amorphous SiO2 surface with an OH density of 4.1 nm⁻², reaction Ru(acac)2(CO)2 → Ru(acac)2(CO)* + CO (Ru(acac)2(CO)2 = bis(acetylacetonato)dicarbonylruthenium) at a full inhibitor layer of bis(dimethylamino)dimethylsilane (bound by SiMe2(NMe2)2 + H* → SiC4H12N* + C2H7N; 2.1 per nm²), less one molecule per cell,, surface cell area 1.45 nm² by r2SCAN+rVV10 (remark: not checked against measurements; one patch of a glass that a learned potential made; the reference layer relaxed to a lower form; the slab has a lower form) -> reaction energy with the products still adsorbed, referenced to the separated reactants 0.69 eV, energy of the separated products relative to the separated reactants 0.92 eV
bare Ru(0001) surface, reaction Ti(NMe2)4 → C8H23N4Ti* + H* (by C-H scission; Ti(NMe2)4 = tetrakis(dimethylamido)titanium) at a full inhibitor layer of butanethiol (bound by BuSH → C4H9S* + ½ H2; 5.7 per nm²), less one molecule per cell,, surface cell area 1.57 nm² by rev-vdW-DF2//r2SCAN+rVV10 (remark: not checked against measurements; a product has no bond to the surface, and might desorb) -> reaction energy with the products still adsorbed, referenced to the separated reactants 0.53 eV
C–H bond scission in adsorbed ethylcyclopentadienyl to give cyclo[C(CHCH3)CHCHCHCH]* + H* on Mo(110) by rev-vdW-DF2 (remark: not checked against measurements) -> ΔE of reaction with adsorbates at infinite separation -0.65 eV
bare W(110) surface, reaction MoOF4 → MoOF3* + F*, surface cell area 1.13 nm² by r2SCAN+rVV10 (remark: not checked against measurements; other bonds change too) -> reaction energy with the products still adsorbed, referenced to the separated reactants -4.86 eV